Ga2InBSb3P (Cm, no. 8), (010)-plane biaxial strain: +2%, cell clamped out of plane | DFT-PBEsol (remark: without LO-TO splitting) | highest phonon wavenumber at q = 0 (without LO–TO splitting): 561 1/cm
cesium orthoborate (P6_3/m, no. 176) | HISS | theoretical minimum vertical band gap: 2.575 eV
GaY2La (Pmm2, no. 25) | MS-PBEl (remark: doubtful: it includes the strain energy of another functional's geometry) | ΔEf: -0.20 eV/atom
Ta2Zr2SiGe (Imma, no. 74), under biaxial strain of +1% in the (001) plane | DFT-r2SCAN | longest Zr–neighbour distance in the first coordination sphere: 2.849 Å | (001) out-of-plane strain: -0.476 %
Pt5LaP (P4/mmm, no. 123) | DFT-HSE06 | mean atomic volume: 17.1 Å^3/atom
RhMo2Ti3 (P4/mmm, no. 123) | PET-OMAD-S (machine-learned potential) | mean atomic volume: 14.9 Å^3/atom
Al5N2P2Sb (R3m, no. 160) | DFT-r2SCAN | lowest optical phonon frequency at Γ (imaginary shown as negative): 51.83 1/cm
sodium metaborate (Cc, no. 9) | DFT-PBEsol (remark: without LO-TO splitting) | highest phonon wavenumber at q = 0 (without LO–TO splitting): 1441 1/cm